Computed values

Task: estimate the GAM result for a neutral zinc vacancy in monoclinic ordered Cd₀.₇₅Zn₀.₂₅S (Cc) (32-atom cell) (remark: doubtful: the moment doesn't fit the electron count, so bands are partly filled on this k-mesh).
Answer: total spin magnetic moment of the cell 1.843 μ_B and largest local magnetic moment (spin contribution) 0.252 μ_B

Task: estimate the MACE-MPA-0 (machine-learned potential) result for monoclinic Ti₂Mn₃Te₄ (Cm).
Answer: enthalpy of formation -0.38 eV/atom

Task: estimate the HSE06 result for a substitutional cadmium dopant (site 1 of 2) in rhombohedral zinc (R3̄m) (8.33% Cd) (remark: doubtful: the result may owe much to the strain of another method's geometry).
Answer: average DOS within approximately ±0.4 eV of the Fermi level 0.184 states/eV per atom

Task: estimate the HSE06 result for CsLi3Nb4S12 (Im-3).
Answer: D_calc 3.836 g/cm^3, mean distance to the closest neighbouring atom 2.490 Å, lattice parameter along the a axis 9.236 Å and average distance d_avg from Nb to the 6 nearest atoms 2.438 Å

Task: estimate the LDA result for the (100) surface of WTiO4 (P21212) (4.6 Å film).
Answer: EA 5.62 eV

Task: estimate the HSE06 result for the (110) tetragonal Y₃Au₂Ga surface (P4/mmm) (10.0 Å film).
Answer: average DOS within approximately ±0.2 eV of the Fermi level 0.489 states/eV per atom

Q: What does HSE06 give for the (100) tetragonal Cs₂CaI₄ surface (I4/mmm) (15.1 Å film)?
A: The γ_surf is 0.10 J m⁻².

Task: estimate the r²SCAN result for the (11-20) surface of LiSnBr3 (R3c) (3.6 Å film) (remark: doubtful: it includes the strain energy of another functional's geometry).
Answer: γ_surf 0.12 J m⁻²

Task: estimate the EAM (force field) result for rhombohedral Co₄NiAl₃ (R3m).
Answer: average volume per atom 11.9 A^3/atom

Q: What does HSE12 give for RuTlTeO6 (P312)?
A: The largest local magnetic moment (spin contribution) is 1.220 μ_B.

Task: estimate the GGA-PBEsol result for tetragonal Ni₅InP (P4/mmm) (remark: doubtful: the average over energy may be far from the value at the Fermi level itself, and can even change the other way).
Answer: average DOS within approximately ±0.4 eV of the Fermi level 0.419 states/eV per atom

Q: What does PET-OMat-S (machine-learned potential) give for monoclinic Sn₂BiSbTe₅ (Cm)?
A: The average volume per atom is 35.7 A^3/atom.

Task: estimate the r²SCAN result for hexagonal niobium dicarbide (P6₃/mmc).
Answer: D_calc 7.013 g/cm^3, mean distance to the closest neighbouring atom 1.831 Å, lattice parameter along the a axis 2.682 Å, unit-cell parameter c 17.78 Å and average distance d_avg from C to the 3 nearest atoms 1.580 Å

Q: What does PET-OMat-S (machine-learned potential) give for monoclinic ordered Ag₂Te₀.₅Se₁.₅S (Cm) (remark: doubtful: the cell and its end members may not have kept one structure)?
A: The enthalpy of mixing ΔH_mix from the I4/m end members Ag₄TeSe₅ and Ag₄TeS₅ is 3.927 meV atom⁻¹.

Task: estimate the r2SCAN+SOC result for the (010) orthorhombic Y₆PdCu₅ surface (Cmmm) (14.6 Å film) (remark: doubtful: it includes the strain energy of another functional's geometry).
Answer: γ_surf 1.17 J m⁻²

Q: What does r2SCAN+D3(BJ)-ATM give for a neutral Sc interstitial in Sc2BiSbTe6 (Cm) (30-atom cell) (remark: doubtful: the moment doesn't fit the electron count, so bands are partly filled on this k-mesh)?
A: The total spin magnetic moment of the cell is 2.553 μ_B and the largest local magnetic moment (spin contribution) is 0.312 μ_B.

Q: What does r²SCAN give for tetragonal ordered Mg₀.₂₅Cd₀.₅Hg₀.₂₅Te (I4̄2m)?
A: The lattice parameter along the a axis is 6.560 Å and the unit-cell parameter c is 13.00 Å.

Q: What does GGA-PBEsol give for CaMgSn2P4O16 (C2/m)?
A: The average volume per atom is 12.1 A^3/atom.

Task: estimate the LDA result for the (100) tetragonal Ni₈In surface (I4/mmm) (7.6 Å film).
Answer: average DOS within approximately ±0.2 eV of the Fermi level 1.814 states/eV per atom, spin polarisation in the vicinity of the Fermi level -77.15 % and largest local magnetic moment (spin contribution) 0.693 μ_B

Q: What does GGA-PBEsol give for monoclinic Al₂Si₂O₇ (C2/m)?
A: The calculated bandgap energy is 5.34 eV.

Task: estimate the r2SCAN+rVV10 result for a substitutional cobalt impurity at the iron site in monoclinic FeSb₄ (C2) (1 in 6).
Answer: substitutional energy -0.34 eV

Q: What does HSE06 give for the (010) monoclinic Ba₂CN₂I₂ surface (C2/m) (11.9 Å film)?
A: The EA is 1.49 eV.

Q: What does SevenNet-0 (machine-learned potential) give for the (101̄0) trigonal Co₂AuCuSn₄ surface (P3̄m1) (7.0 Å film)?
A: The γ_surf is 0.80 J m⁻².

Q: What does rev-vdW-DF2 give for B19 VPt (Pmma)?
A: The average DOS within approximately ±0.2 eV of the Fermi level is 0.990 states/eV per atom and the mean Fermi speed is 3.178 10⁵ m/s.

Task: estimate the r²SCAN result for orthorhombic FeMn₃Co₂Pt₄ (Amm2) (remark: not the ground state).
Answer: calculated bandgap energy 0.00 eV

Q: What does PET-MAD-S 1.6 (machine-learned potential) give for monoclinic ordered BaSi₀.₇₅Ge₂.₂₅ (Cm)?
A: The Voigt–Reuss–Hill shear modulus is 17.02 GPa, the Young's modulus (Voigt–Reuss–Hill average) is 41.50 GPa, the ω_max(Γ) of the simulation cell is 332.0 cm-1, the Poisson's ratio from the Hill-averaged bulk and shear moduli is 0.219, the speed of sound (longitudinal, polycrystalline) is 2.963 km/s and the isotropic aggregate VS is 1.777 km/s.

Task: estimate the GGA-PBEsol result for a substitutional oxygen impurity at the sulfur site in stannite Cu₂HgGeS₄ (1 in 16).
Answer: substitutional energy -0.60 eV

Q: What does GGA-PBEsol give for tetragonal La₂MnRh₃Sb₄ (P4̄m2)?
A: The lattice parameter along the a axis is 4.508 Å and the unit-cell parameter c is 10.54 Å.

Task: estimate the r²SCAN result for a substitutional scandium impurity at the calcium site in tetragonal CaMgSb (I4/mmm) (1 in 18).
Answer: substitutional energy 0.58 eV

Q: What does LDA give for a substitutional magnesium impurity at the zinc site (next to 3 Se and 1 Te) in triclinic ordered Cd₀.₆Zn₀.₄Se₀.₆Te₀.₄ (P1) (1 in 6)?
A: The calculated largest spacing between adjacent energy levels near the Fermi level is 0.296 eV and the calculated energy gap between occupied and unoccupied states is 0.296 eV.

Q: What does r²SCAN give for a neutral Pt-on-Ni antisite in PtNiF2 (R-3m) (36-atom cell)?
A: The average DOS within approximately ±0.4 eV of the Fermi level is 0.453 states/eV per atom, the spin polarisation in the vicinity of the Fermi level is -41.37 %, the total spin magnetic moment of the cell is 18.8 μ_B and the largest local magnetic moment (spin contribution) is 1.710 μ_B.

Q: What does r2SCAN+SOC give for a substitutional bromine impurity at the selenium site in tetragonal ordered CdS₀.₂₅Se₀.₅Te₀.₂₅ (I4̄2m) (1 in 8) (remark: doubtful: it includes the strain energy of another functional's geometry)?
A: The substitutional energy is 0.76 eV.